According to LAK on r²SCAN geometries, an O atom (bonded to 2 In and 1 Ga; 3.25 Å from the defect) at an O vacancy holding one H (charge +1; as H on metal; the missing O was bonded to 3 In and 1 Zn; nearest metals Zn at 1.9 Å, In at 2.1 Å, In at 2.5 Å, In at 2.6 Å and Zn at 3.5 Å) in amorphous InGaZnO_x (In/Ga/Zn molar ratio 2/1/1) (remark: such values missed their lab check; a learned potential made the glass) has a quadrupole coupling C_Q of ¹⁷O of 4.05 MHz.
At the HSE06 on r²SCAN geometries level, an O atom (bonded to 2 In and 1 Zn at 1.95 to 2.07 Å) in low-density amorphous InGaZnO4 (5.24 g/cm³) (quenched structure 1, no defects) (remark: such values missed their lab check; a learned potential made the glass) shows a quadrupole coupling C_Q of ¹⁷O of 5.29 MHz.
According to DFT (r2SCAN), an O atom (bonded to 4 In at 2.08 to 2.50 Å) in amorphous In-Zn mixed oxide with a molar In-to-Zn ratio of 5:1 (quenched structure 1, no defects) (remark: such values missed their lab check; a learned potential made the glass) has a quadrupole coupling C_Q of ¹⁷O of 2.87 MHz and a field-gradient asymmetry η of 0.78.
According to DFT (r2SCAN), an O atom (bonded to 1 In, 1 Ga and 2 Zn; 2.95 Å from the defect) at an O vacancy holding one H (charge +1; as H on metal; the missing O was bonded to 2 In and 1 Ga; nearest metals Ga at 1.7 Å, In at 2.2 Å, In at 2.3 Å, Zn at 2.7 Å and Zn at 3.5 Å) in amorphous InGaZnO_x (In/Ga/Zn molar ratio 4/2/3) (remark: such values missed their lab check; a learned potential made the glass; the sign means little, as η is near 1) has a quadrupole coupling C_Q of ¹⁷O of -3.94 MHz and a field-gradient asymmetry η of 0.97.
According to DFT (r2SCAN), an O atom (bonded to 2 In and 1 Ga; 2.82 Å from the defect) at an O vacancy holding two H (charge 0; as two H on metals; the missing O was bonded to 2 In and 1 Ga; nearest metals Ga at 1.9 Å, In at 2.1 Å, In at 2.2 Å, Ga at 3.6 Å and In at 3.7 Å) in amorphous In-Ga mixed oxide with a molar In-to-Ga ratio of 1:1 (remark: such values missed their lab check; a learned potential made the glass) has a quadrupole coupling C_Q of ¹⁷O of 4.76 MHz and a field-gradient asymmetry η of 0.46.
At the HSE06 on r²SCAN geometries level, an O atom (bonded to 2 Ga and 1 Zn; 2.57 Å from the defect) at interstitial H (charge +1; as a hydroxyl; nearest metals Ga at 2.4 Å, Zn at 2.5 Å, Zn at 2.6 Å, Ga at 2.8 Å and Zn at 3.1 Å) in amorphous Ga-Zn mixed oxide with a molar Ga-to-Zn ratio of 1:2 (remark: such values missed their lab check; a learned potential made the glass) shows a quadrupole coupling C_Q of ¹⁷O of 5.45 MHz.
According to LAK on r²SCAN geometries, an O atom (bonded to 2 Ga and 1 Zn at 1.82 to 2.01 Å) in amorphous InGaZnO_x (In/Ga/Zn molar ratio 1/3/6) (quenched structure 3, no defects) (remark: such values missed their lab check; a learned potential made the glass) has a quadrupole coupling C_Q of ¹⁷O of 4.40 MHz.
According to LAK on r²SCAN geometries, an O atom (bonded to 1 In, 1 Ga and 2 Zn; 2.45 Å from the defect) at an O vacancy holding one H (charge -1; as H on metal; the missing O was bonded to 3 Ga and 1 Zn; nearest metals Ga at 2.0 Å, Ga at 2.2 Å, Ga at 2.4 Å, Zn at 2.4 Å and Ga at 3.0 Å) in amorphous InGaZnO_x (In/Ga/Zn molar ratio 1/3/2) (remark: such values missed their lab check; a learned potential made the glass; it may ionize in a larger cell; metals trap two of the electrons, and in HSE06 such forms are almost never as stable as charge +1; includes a lasting rearrangement of the glass) has a quadrupole coupling C_Q of ¹⁷O of 1.30 MHz.
At the LAK on r²SCAN geometries level, an O atom (bonded to 2 In and 1 Ga; to 2 In and 2 Ga without the defect; 2.07 Å from the defect) at an O vacancy (charge +2; the missing O was bonded to 3 In and 1 Ga; nearest metals In at 2.2 Å, Ga at 2.3 Å, In at 2.3 Å, In at 2.8 Å and Ga at 3.1 Å) in amorphous In-Ga mixed oxide with a molar In-to-Ga ratio of 3:1 (remark: such values missed their lab check; a learned potential made the glass) shows a quadrupole coupling C_Q of ¹⁷O of 5.92 MHz.
At the HSE06 on r²SCAN geometries level, an O atom (bonded to 4 In; 2.73 Å from the defect) at an O vacancy holding two H (charge 0; as two H on metals; the missing O was bonded to 4 In; nearest metals In at 2.0 Å, In at 2.1 Å, In at 2.9 Å, In at 3.2 Å and In at 3.6 Å) in In2O3 in the amorphous state (remark: such values missed their lab check; a learned potential made the glass; the structure isn't a minimum in HSE06) shows a quadrupole coupling C_Q of ¹⁷O of -2.26 MHz.
At the LAK on r²SCAN geometries level, an O atom (bonded to 4 In; 2.56 Å from the defect) at an O vacancy (charge +2; the missing O was bonded to 4 In; nearest metals In at 2.2 Å, In at 2.5 Å, In at 2.6 Å, In at 2.6 Å and In at 3.7 Å) in amorphous InGaZnO_x (In/Ga/Zn molar ratio 10/1/1) (remark: such values missed their lab check; a learned potential made the glass) shows a quadrupole coupling C_Q of ¹⁷O of -2.39 MHz.
At the DFT (r2SCAN) level, an O atom (bonded to 1 In and 2 Ga; to 1 In and 3 Ga without the defect; 3.03 Å from the defect) at interstitial H (charge -1; as a hydroxyl; nearest metals In at 2.6 Å, Ga at 2.7 Å, In at 2.8 Å, In at 2.9 Å and In at 2.9 Å) in amorphous InGaZnO_x (In/Ga/Zn molar ratio 2/2/1) (remark: such values missed their lab check; a learned potential made the glass; the structure isn't a minimum in HSE06; metals trap two of the electrons, and in HSE06 such forms are almost never as stable as charge +1; includes a lasting rearrangement of the glass) shows a quadrupole coupling C_Q of ¹⁷O of 3.91 MHz and a field-gradient asymmetry η of 0.70.
According to DFT (r2SCAN), an O atom (bonded to 1 In and 2 Ga; 2.80 Å from the defect) at an O vacancy holding one H (charge -1; as H on metal; the missing O was bonded to 1 In, 1 Ga and 1 Zn; nearest metals Ga at 2.0 Å, In at 2.1 Å, Zn at 2.4 Å, In at 3.2 Å and Zn at 3.5 Å) in amorphous InGaZnO_x (In/Ga/Zn molar ratio 1/1/4) (remark: such values missed their lab check; a learned potential made the glass; it may ionize in a larger cell; metals trap two of the electrons, and in HSE06 such forms are almost never as stable as charge +1) has a quadrupole coupling C_Q of ¹⁷O of 5.49 MHz and a field-gradient asymmetry η of 0.36.
At the LAK on r²SCAN geometries level, an O atom (bonded to 3 In and 1 Ga; 3.37 Å from the defect) at interstitial H (charge -1; as H on metal; nearest metals In at 2.0 Å, In at 2.0 Å, In at 2.8 Å, In at 2.9 Å and In at 3.0 Å) in amorphous InGaZnO_x (In/Ga/Zn molar ratio 3/1/1) (remark: such values missed their lab check; a learned potential made the glass; usually not the lowest form at this charge; includes a lasting rearrangement of the glass) shows a quadrupole coupling C_Q of ¹⁷O of 2.31 MHz.
According to DFT (r2SCAN), an O atom (bonded to 3 In; 3.61 Å from the defect) at an O vacancy holding one H (charge +1; as H on metal; the missing O was bonded to 4 In; nearest metals In at 2.0 Å, In at 2.1 Å, In at 2.2 Å, In at 2.8 Å and In at 3.7 Å) in amorphous InGaZnO_x (In/Ga/Zn molar ratio 4/1/1) (remark: such values missed their lab check; a learned potential made the glass) has a quadrupole coupling C_Q of ¹⁷O of 4.86 MHz and a field-gradient asymmetry η of 0.43.
According to DFT (r2SCAN), an O atom (bonded to 3 Ga; 3.51 Å from the defect) at interstitial H (charge +1; as a hydroxyl; nearest metals Ga at 2.5 Å, In at 2.7 Å, Ga at 2.8 Å, In at 3.1 Å and Ga at 3.2 Å) in amorphous In-Ga-Zn oxide (In:Ga:Zn = 1:4:1) (remark: such values missed their lab check; a learned potential made the glass) has a quadrupole coupling C_Q of ¹⁷O of 6.55 MHz and a field-gradient asymmetry η of 0.10.
At the DFT (r2SCAN) level, an O atom (bonded to 2 Ga and 1 Zn; to 2 Ga and 2 Zn without the defect; 2.52 Å from the defect) at interstitial H (charge +1; as a hydroxyl; nearest metals Ga at 2.5 Å, Ga at 2.5 Å, Zn at 2.5 Å, Zn at 2.5 Å and Ga at 2.6 Å) in amorphous Ga-Zn mixed oxide with a molar Ga-to-Zn ratio of 5:1 (remark: such values missed their lab check; a learned potential made the glass; includes a lasting rearrangement of the glass) shows a quadrupole coupling C_Q of ¹⁷O of 5.28 MHz and a field-gradient asymmetry η of 0.25.
At the LAK on r²SCAN geometries level, an O atom (bonded to 3 In and 1 Zn; 2.56 Å from the defect) at interstitial H (charge -1; as H on metal; nearest metals Zn at 1.6 Å, In at 2.3 Å, In at 2.5 Å, Zn at 2.8 Å and In at 3.1 Å) in amorphous In-Zn mixed oxide with a molar In-to-Zn ratio of 1:2 (remark: such values missed their lab check; a learned potential made the glass; the structure isn't a minimum in HSE06; usually not the lowest form at this charge; includes a lasting rearrangement of the glass) shows a quadrupole coupling C_Q of ¹⁷O of 3.25 MHz.
According to HSE06 on r²SCAN geometries, an O atom (bonded to 1 In and 2 Ga at 1.89 to 2.15 Å) in amorphous In-Ga mixed oxide with a molar In-to-Ga ratio of 2:1 (quenched structure 2, no defects) (remark: such values missed their lab check; a learned potential made the glass) has a quadrupole coupling C_Q of ¹⁷O of 4.56 MHz.
At the DFT (r2SCAN) level, an O atom (neighbours Ga at 1.84 Å (which has 4 O), Zn at 1.94 Å (4 O), In at 2.08 Å (5 O); 3.46 Å from the defect) at an O vacancy (charge +2; the missing O was bonded to 3 In and 1 Zn; nearest metals Zn at 2.1 Å, In at 2.5 Å, In at 2.8 Å, In at 2.9 Å and Zn at 3.2 Å) in amorphous In-Ga-Zn oxide (In:Ga:Zn = 5:1:3) (remark: such values missed their lab check; a learned potential made the glass; includes a lasting rearrangement of the glass) shows a quadrupole coupling C_Q of ¹⁷O of 3.35 MHz and a field-gradient asymmetry η of 0.11.
At the HSE06 on r²SCAN geometries level, an O atom (bonded to 3 Ga at 1.81 to 1.90 Å) (the higher in coupling of 2 such) in amorphous Ga2O3 (defect-free, quenched sample 1) (remark: such values missed their lab check; a learned potential made the glass) shows a quadrupole coupling C_Q of ¹⁷O of 6.29 MHz.
At the LAK on r²SCAN geometries level, an O atom (bonded to 2 In and 1 Zn; 3.34 Å from the defect) at an O vacancy holding two H (charge +2; as one H on metal and a hydroxyl; the missing O was bonded to 4 In; nearest metals In at 2.1 Å, In at 2.2 Å, In at 2.7 Å, In at 3.1 Å and In at 3.5 Å) in amorphous In-Zn mixed oxide with a molar In-to-Zn ratio of 2:1 (remark: such values missed their lab check; a learned potential made the glass) shows a quadrupole coupling C_Q of ¹⁷O of 4.79 MHz.
At the DFT (r2SCAN) level, an O atom (bonded to 3 In and 1 Zn at 2.10 to 2.49 Å) in amorphous In-Ga-Zn oxide (In:Ga:Zn = 3:1:2) (defect-free, quenched sample 3) (remark: such values missed their lab check; a learned potential made the glass) shows a quadrupole coupling C_Q of ¹⁷O of 3.82 MHz and a field-gradient asymmetry η of 0.77.
According to DFT (r2SCAN), an O atom (bonded to 1 In and 3 Zn at 1.94 to 2.21 Å) in amorphous In-Ga-Zn oxide (In:Ga:Zn = 1:1:2) (defect-free, quenched sample 4) (remark: such values missed their lab check; a learned potential made the glass) has a quadrupole coupling C_Q of ¹⁷O of 1.60 MHz and a field-gradient asymmetry η of 0.53.